DFT results

When NaCl-type terbium monosulfide is calculated with PBE, the E_form is -2.02 eV atom⁻¹. When CrFeB3 (Cmcm) is calculated with r²SCAN, the E_form is -0.31 eV atom⁻¹. When NaNi3GaO5 (P2/m) is calculated with r²SCAN, the maximum local magnetic moment is 1.61 Bohr magnetons, the μ_0M_s is 0.00 T and the energy of the lowest non-ferromagnetic order relative to the ferromagnetic state is -107 meV per magnetic atom. When orthorhombic BaSrHf2Te6 (No. 26) is calculated with r2SCAN+rVV10, the E_form is -1.39 eV atom⁻¹.